SnCuNaSe₂ (P4/nmm) by HSEsol => formation energy per atom -0.61 eV/atom
LuLi₂AsS (P3m1) by r2SCAN meta-GGA => total magnetic moment per atom 0.00 Bohr magnetons per atom
AlMnSiN₃ (Cc) by r2SCAN meta-GGA => formation energy per atom -1.22 eV/atom
TiCr₂Se₄ (C2/m) by r2SCAN meta-GGA => density 5.46 g/cc, energy relative to competing phases -3 meV/atom, cohesion energy 4.12 eV/atom, density of states at the Fermi energy 0.11 per eV per atom